[PBEsol ΔSCF on r²SCAN+rVV10 geometries] α-cristobalite SiO2(101) with 4.9 single silanols per nm², C atom (in a molecule with no bond to the surface; bonded to 3 H and C; one of 6 alike) of intact adsorbed SiH2(NHtBu)2, coverage 0.61 per nm² (remark: its lab check passed, but had no case like this): C 1s core-level binding energy (CLBE, from the surface's pre-adsorption vacuum level, aligned to one measured peak) = 290.40 eV
[PBE0-D3(BJ)] the gas-phase reaction Ru(CO)4(SMe2) → Ru(CO)4 + Me2S: Ru-S bond distance to the departing ligand in the reactant complex = 2.419 Å, total Wiberg-Mayer bond order to the dissociating ligand = 0.39, reciprocal of the compliance constant of the bond that breaks = 127 N/m, sum of Bader atomic charges over the leaving ligand in the reactant = 0.20 e, non-ZPE-corrected dissociation energy to fragments in their unrelaxed geometries = 192 kJ/mol
[r²SCAN ΔSCF on r²SCAN+rVV10 geometries] clean (110) surface of molybdenum, Co atom (in C5H5Co; bonded to 5 C, and to 4 Mo of the surface) of the adsorbed product of the step Co(C5H5)(CO)* → Co(C5H5)* + CO* (earlier: CoCp(CO)2 dissociates at its bond to CO), surface coverage 0.89 nm⁻² (remark: not checked against measurements; the product may have lower forms; less sure for a transition metal in a compound): core-level Co 2p3/2 binding-energy shift (relative to Co bonded to 7 C in gaseous CoCp(CO)2, after adding the adsorbate-free surface's work function) = -3.25 eV, initial-state part of the Co 2p3/2 shift (relative to Co bonded to 7 C in gaseous CoCp(CO)2, after adding the adsorbate-free surface's work function) = 0.00 eV, final-state (screening) part of the Co 2p3/2 shift (relative to Co bonded to 7 C in gaseous CoCp(CO)2, after adding the adsorbate-free surface's work function) = -3.25 eV
[ωB97M-V//ωB97X-D3(BJ)] gaseous Mo(NtBu)Me2, name: (tert-butylimido)dimethylmolybdenum (remark: a ground state's spin is unsure): proportion of Mo 4d character in the extra electron's orbital in the optimised anion structure = 67 %, proportion of Mo 5s character in the extra electron's orbital in the optimised anion structure = 29 %, r.m.s. radius of the attached electron's orbital in the geometry-optimised anion = 1.8 Å